1. Ba2CeYTi2N6 (P21): DFT-r2SCAN (remark: the magnetic order is undecided) largest atomic moment 0.88 μB, magnetisation 0.06 T, lead of parallel spins over the best other order -1 meV per magnetic atom
2. Nb2Mn2FeSi (No. 63): DFT-r2SCAN largest atomic moment 2.21 μB, magnetisation 0.00 T, size of the spin polarisation at Fermi level 0.00 %, lead of parallel spins over the best other order -27 meV per magnetic atom
3. Cs16Li16Co7O29(BO3) (No. 1): r2SCAN+U (remark: the magnetic order is undecided) largest atomic moment 2.95 μB, magnetisation 0.06 T, lead of parallel spins over the best other order -5.3 meV per magnetic atom
4. Hf3WMo(PO4)6 (No. 146): r2SCANh largest atomic moment 1.64 μB, magnetisation 0.00 T, lead of parallel spins over the best other order -64 meV per magnetic atom